Calculated properties

DFT-r2SCAN predicts that K2NiP2 (Cmcm) has an enthalpy of formation of -0.58 eV/atom. r²SCAN+U predicts that V5Li4O10 (P-1) has a largest atomic magnetic moment of 1.45 μ_B, a μ_0M of 0.00 T and an E(lowest non-FM order) − E(FM) of -29 meV per magnetic atom. DFT-r2SCAN gives Zn2SiTe4 (I-42m) an ε_elec from r2SCAN of 8.23. DFT (LDA) gives a (011)-oriented surface of Ir3Y2Si5 (Ibam) a surface energy σ of 1.92 J m-2. band alignment (HSE06, as a correction to r²SCAN+rVV10) predicts that a (11-20)-oriented surface of Be2PbTl2F8 (R-3m) (against: GaAs) (remark: the crystal distorts in a learned potential) has a HSE06 CBO vs. GaAs of 1.44 eV, a HSE06 hole injection barrier from GaAs of 2.77 eV and a lower of the HSE06 electron and hole injection barriers from GaAs of 1.44 eV. r²SCAN+rVV10 predicts that Ce2CuGe3 (P-6m2) has a computed band-gap energy of 0.00 eV. DFT-r2SCAN gives Cr4AlAgSe8 (F-43m) an atomic volume of 21.5 A^3/atom. G0W0@r²SCAN (with r²SCAN's spin-orbit coupling added) predicts that Sc3Ga5O12 (Ia-3d) has a computed direct QP gap (G₀W₀+SOC) of 6.28 eV and a computed energy difference between the lowest direct and fundamental quasiparticle gaps (G₀W₀ including spin–orbit coupling) of 0.00 eV. DFT-r2SCAN gives neutral V(Sc) in calcite-type scandium borate (R-3c) (Sc-rich regime) a defect formation enthalpy ΔH_f of 15.57 eV. DFT-r2SCAN gives neutral V(O) in IrLa2O6 (P212121) (O-rich regime) a defect formation enthalpy ΔH_f of 2.65 eV. r²SCAN+rVV10 predicts that IrCo2 (Cm) has a shear modulus of 126 GPa and a Young's modulus (Y) of 327 GPa. DD-RSH-CAM with spin-orbit coupling predicts that In4Sb2Se9 (P21/m) has a computed E_g^dir − E_g (DD-RSH-CAM) of 0.12 eV.